* YScN2 [R-3m], (10-10) surface, 6.7 Å film: r²SCAN+SOC (remark: doubtful) E$_{vac}$ − E$_F$ 3.24 eV
* (100)-oriented Ag$_2$TeI$_4$ surface [I4/m], 16.0 Å thick: N12-SX calculated smallest direct gap 2.032 eV
* YbTl$_3$, (111) slab, around 8 angstroms thick, outermost thallium swapped out for indium: HSE (remark: doubtful) DOS within ~0.2 eV of E$_F$ 0.516 states/eV per atom
* NpPd$_2$Si$_2$ [I4/mmm]: MACE-MPA-0 (machine-learned potential) (remark: not the ground state) atomic volume 17.2 Å3/atom
* SrPdTe [P$\bar{6}$m2], neutral Pd-on-Te antisite defect (Pd$_{\mathrm{Te}}$) (site 1 of 2), 36-atom simulation cell, with respect to the elemental phases: r²SCAN ΔE$_f$ 2.72 eV
* (100)-oriented V$_2$Sn surface [I4/mmm], 6.5 Å thick: HSE calculated electronic band gap 0.00 eV
* K$_2$SrNiN$_6$O$_{12}$ [Fm$\bar{3}$], neutral vacancy on the N sublattice (V$_{\mathrm{N}}$), 44-atom simulation cell: HSE (remark: doubtful: the run may have ended in a false, metastable or unconverged electronic or spin state) calculated largest gap near E$_F$ 2.834 eV, calculated ε(lowest unoccupied) − ε(highest occupied) 2.834 eV, total spin moment m$_s$ of the cell 3 μ_B
* Fr$_4$TlF$_5$ [I4], neutral vacancy on the F sublattice (V$_{\mathrm{F}}$) (5-fold site), 40-atom simulation cell, with respect to the elemental phases: GGA-PBEsol ΔE$_f$ 4.97 eV
* Mg2CuTeO6 [P1]: r²SCAN lattice parameter along the a axis 5.014 Å, cell parameter along the b axis 5.212 Å, length of lattice vector c 5.339 Å
* In2Ga4P3As3 [P-4m2], neutral H interstitial, 24-atom cell, from the pure elements: GGA-PBEsol ΔE$_f$ 1.51 eV
* InSbGeTe$_4$ [R3m], two-dimensional (2D) nanosheet, layer number N = 1: r²SCAN+rVV10 mean distance to the closest neighbouring atom 2.944 Å, separation of the outermost nuclei along the surface normal 10.57 Å, lattice parameter along the a axis 4.244 Å
* Cr$_4$Ru [I4/m]: r²SCAN DOS within ~0.2 eV of E$_F$ 1.081 states/eV per atom
* KHgSe [C2/m]: GGA-PBEsol calculated electronic band gap 0.65 eV
* CsScHgF$_6$ [P312], neutral Ne interstitial defect (Ne$_{\mathrm{i}}$), 27-atom simulation cell: HSE calculated largest gap near E$_F$ 5.439 eV, calculated ε(lowest unoccupied) − ε(highest occupied) 5.439 eV
* gallium nitride, (110) slab, around 8 angstroms thick, outermost gallium swapped out for aluminum: GGA-PBEsol E$_{vac}$ − E$_F$ 4.54 eV
* La$_3$Rh$_9$B$_2$Ge [P$\bar{3}$m1], neutral B self-interstitial (B$_{\mathrm{i}}$), 30-atom simulation cell, with respect to the elemental phases: GGA-PBEsol ΔE$_f$ 0.37 eV
* Mg$_2$Au$_4$AgAl [R$\bar{3}$m], neutral vacancy on the Mg sublattice (V$_{\mathrm{Mg}}$), 32-atom simulation cell: r²SCAN DOS within ~0.4 eV of E$_F$ 0.244 states/eV per atom
* (10$\bar{1}$0)-oriented TaCrN surface [P31m], 13.1 Å thick: HSE (remark: doubtful) E$_{vac}$ − E$_F$ 3.76 eV
* Hg$_3$Zn$_3$S$_4$Se$_2$ [Pmm2], neutral H interstitial defect (H$_{\mathrm{i}}$), 24-atom simulation cell, with respect to the elemental phases: PET-OMAD-S (machine-learned potential) ΔE$_f$ 0.87 eV
* CaNiIn$_2$, (001) slab, around 8 angstroms thick, outermost indium swapped out for cadmium: GGA-PBEsol DOS within ~0.2 eV of E$_F$ 0.545 states/eV per atom
* La6GaSb2 [P-62m]: SevenNet-l3i5 (machine-learned potential) incompressibility 57 GPa
* (10$\bar{1}$0)-oriented SrNiCu$_2$ surface [R$\bar{3}$m], 3.6 Å thick: HSE E$_{vac}$ − E$_F$ 3.93 eV
* (010)-oriented Mn$_2$Fe$_3$Al$_3$ surface [Immm], 9.9 Å thick: MACE-MPA-0 (machine-learned potential) specific surface energy 1.91 J m-2
* Sc$_4$Ru$_2$NiGa [R$\bar{3}$m], Ti replacing Sc (Ti$_{\mathrm{Sc}}$) (next to 3 Ga, 1 Ni, 4 Ru and 6 Sc), substitution level 1/16: HSE (remark: doubtful: it includes the strain energy of another functional's geometry) substitution energy 0.10 eV
* Sr$_2$Au$_4$Zn$_3$Ga [P$\bar{4}$m2]: r²SCAN lattice parameter along the a axis 4.613 Å, length of lattice vector c 10.01 Å
* Sn$_3$Pt$_2$S$_{10}$ [C2/m], two-dimensional (2D) nanosheet, layer number N = 1: mBEEF ionisation energy 6.92 eV
* (100)-oriented K$_2$PdTe$_2$ surface [Immm], 12.0 Å thick: HSE (remark: doubtful) E$_{vac}$ − E$_F$ 3.44 eV
* SnSiGe2 [P-3m1], (10-10) surface, 7.1 Å film, hydrogen-capped: HSE E$_{vac}$ − E$_{CBM}$ 3.56 eV
* In$_2$Al$_3$BAs$_6$ [Cm], neutral Al-on-In antisite defect (Al$_{\mathrm{In}}$) (site 2 of 2), 36-atom simulation cell, with respect to the elemental phases: SevenNet-l3i5+D3(BJ) (machine-learned potential) ΔE$_f$ -0.61 eV
* ZnPS$_3$ [R$\bar{3}$]: BEEF-vdW E$_f$ -0.47 eV atom⁻¹
* BaSeS [Cmcm]: GLLB-SC average electron effective mass 0.93 mₑ
* Sr2Ag2ZrSe3S2 [C2/m]: GGA-PBEsol enthalpy of mixing ΔH$_{mix}$ from the C2/m end members Sr$_2$Ag$_2$ZrS$_5$ and Sr$_2$Ag$_2$ZrSe$_5$ 6.577 meV per atom